First-principles data

compound & symmetry & case & theory & result \\
\hline
CoNiSi4 & P4/mmm & -3.6% biaxial strain in the (001) plane, other dimensions held & MS2 & density of states within about 0.2 eV of the Fermi energy 0.159 states/eV per atom \\
CoNi3B2 & Fmm2 & -3% uniaxial strain along [001] & PBE & density of states within about 0.2 eV of the Fermi energy 0.686 states/eV per atom; spin polarization around the Fermi energy -15.16 %; maximum atom-resolved spin moment 0.710 Bohr magnetons; ΔE vs. the undeformed cell 9.047 meV per atom; uniaxial stress (tension positive) -11.44 GPa \\
TaNbCN & R3m & - & PBEsol & density of states within about 0.2 eV of the Fermi energy 0.294 states/eV per atom; average v$_{F}$ 7.786 10⁵ m/s \\
HfSe2 & Fm-3m & - & LDA & density of states within about 0.2 eV of the Fermi energy 0.307 states/eV per atom; average v$_{F}$ 5.674 10⁵ m/s \\
ZrNiGe$_{2}$Si$_{2}$ & C2 & - & PBE & density of states within about 0.2 eV of the Fermi energy 0.563 states/eV per atom \\
WVSi$_{2}$ (tungsten vanadium silicide) & Pmm2 & +2.4% biaxial strain in the (010) plane & PW91 & density of states within about 0.2 eV of the Fermi energy 0.622 states/eV per atom; average v$_{F}$ 3.460 10⁵ m/s \\
FeCo9 & P-6m2 & +1.5% uniaxial strain along [1-100] & PBE & density of states within about 0.2 eV of the Fermi energy 0.949 states/eV per atom; spin polarization around the Fermi energy -63.66 %; maximum atom-resolved spin moment 2.406 Bohr magnetons; ΔE vs. the undeformed cell 1.412 meV per atom; uniaxial stress (tension positive) 2.970 GPa \\
YPt$_{2}$SnP (yttrium platinum tin phosphide) & P4/nmm & - & r2SCAN & density of states within about 0.2 eV of the Fermi energy 0.397 states/eV per atom \\
Ta$_{2}$Nb$_{2}$VN$_{5}$ (tantalum niobium vanadium nitride) & Imm2 & - & PBEsol & density of states within about 0.2 eV of the Fermi energy 0.431 states/eV per atom \\
Lu$_{4}$IrAuAg$_{2}$ intermetallic & R$\bar{3}$m & -3.6% uniaxial strain along [0001] & revPBE & density of states within about 0.2 eV of the Fermi energy 0.587 states/eV per atom; ΔE vs. the undeformed cell 12.76 meV per atom; uniaxial stress (tension positive) -5.637 GPa \\
Au$_{2}$CdInSn intermetallic & P$\bar{6}$m2 & - & PW91 & density of states within about 0.2 eV of the Fermi energy 0.354 states/eV per atom \\
Au4MnO4 & I-42m & -0.75% uniaxial strain along [001] & PBE & density of states within about 0.2 eV of the Fermi energy 0.413 states/eV per atom; spin polarization around the Fermi energy 58.32 %; maximum atom-resolved spin moment 0.618 Bohr magnetons; ΔE vs. the undeformed cell 0.230 meV per atom; uniaxial stress (tension positive) -0.411 GPa \\
PdCoSi$_{4}$ (palladium cobalt silicide) & P4/mmm & - & PBE & density of states within about 0.2 eV of the Fermi energy 0.232 states/eV per atom \\
MnNbO$_{4}$ (manganese niobium oxide) & Cmmm & at 15 GPa & PBEsol & density of states within about 0.2 eV of the Fermi energy 0.447 states/eV per atom; spin polarization around the Fermi energy -65.58 %; maximum atom-resolved spin moment 2.417 Bohr magnetons \\
Co4Pd & Cmcm & +1.5% uniaxial strain along [100] & PBE & density of states within about 0.2 eV of the Fermi energy 0.891 states/eV per atom; spin polarization around the Fermi energy -65.20 %; maximum atom-resolved spin moment 1.893 Bohr magnetons; ΔE vs. the undeformed cell 1.449 meV per atom; uniaxial stress (tension positive) 2.373 GPa \\
As$_{3}$Se$_{2}$S & P$\bar{3}$m1 & at 10 GPa & r2SCAN & density of states within about 0.2 eV of the Fermi energy 0.438 states/eV per atom \\